First-principles data

TASK predicts that near-interfacial O_i defect in an a-Al₂O₃/a-SiO₂ stack (host: amorphous Al₂O₃, depth from interface 1: 2.6 Å, coordination at charge +1: 1 Al + 1 Si, at charge -2: 1 Al + 1 Si) (remark: one site in one model; one charge is only metastable; the glass itself may hold the carrier; includes a wider rearrangement of the stack; the defect moves or rebonds away from this site; not converged with the cell's size; its depth differs with its charge; the same calculation in HSE06 missed its lab check) has a Fermi level above the amorphous Al₂O₃ VBM at which charge states 0 and -1 have equal formation energy of -0.29 eV.